Formula	Space group	System	Method	Total magnetic moment per atom [Bohr magnetons per atom]
Nd2InAl	#123	-	PBEsol+U	2.15
Co2Cu	#139	-	DFT-r2SCAN	1.16
V6GaNi	#200	(1+1) SL	DFT-r2SCAN	0.35
Fe4InGa	#164	(1+1) SL	DFT-HSE06	1.77